First-principles data

PET-MAD-S 1.6 (machine-learned potential) predicts that SrCaPt2Ga in No. 44 has a formation energy of -1.0 eV per atom.
r2SCAN+D3(BJ)-ATM predicts that Rb2Li2MgZnSe4 in C222 has a formation energy of -1.4 eV per atom.
r2SCAN+rVV10 predicts that Pb6S2Te3Se in No. 8 (remark: doubtful: it includes the strain energy of another functional's geometry) has a formation energy of -0.6 eV per atom.
r2SCAN+rVV10 gives Pt2Te in No. 194 a formation energy of -0.2 eV per atom.
r2SCAN gives CaRhSi in No. 129 a formation energy of -0.9 eV per atom.
LDA gives YCuAl2 in No. 63 (remark: doubtful: it includes the strain energy of another functional's geometry) a formation energy of -0.5 eV per atom.
RPA@r2SCAN gives NbH in Cccm a formation energy of -0.2 eV per atom.
HSE06 gives Ti2Ga3N5 in No. 44 a formation energy of -0.8 eV per atom.
LDA predicts that AuRhS2 in R-3m has a formation energy of -0.5 eV per atom.
r2SCAN gives In2O in No. 186 a formation energy of -0.7 eV per atom.
vdW-DF-cx predicts that Ta6CN5 in No. 187 (remark: doubtful: it includes the strain energy of another functional's geometry) has a formation energy of -1.4 eV per atom.
PBEsol predicts that Zr2Ti2PbAs in No. 107 has a formation energy of -0.6 eV per atom.
r2SCAN+D4 predicts that Cu2Al2SeS3 in No. 5 (remark: doubtful: it includes the strain energy of another functional's geometry) has a formation energy of -0.9 eV per atom.
PBEsol predicts that K3CrMo2O6 in No. 12 (remark: not the ground state) has a formation energy of -1.6 eV per atom.
RPA@r2SCAN predicts that BTe in No. 166 has a formation energy of 0.1 eV per atom.
LDA gives Mg2NH in No. 166 a formation energy of -0.8 eV per atom.